DFT results

Calculations on the vapor-phase conversion of SiH(CH2CH3)(CH3)2 and Zn(C2H5)2 into SiH(CH2CH3)2(CH3) and Zn(C2H5)(CH3) by exchange of ligands with ωB97X-D3(BJ) yield a length of the first reactant's silicon–carbon bond undergoing reaction of 1.87 Å, a Mayer bond order of the reacting Si-C bond in the first reactant of 1.11, a Hirshfeld stockholder charge of the first reactant's silicon atom of 0.35 e, a d(Zn–C) of the reacting bond in the second reactant of 1.96 Å, a MBO(Zn–C) for the reacting bond in the second reactant of 0.97 and a Hirshfeld atomic charge q(Zn) in the second reactant of 0.48 e.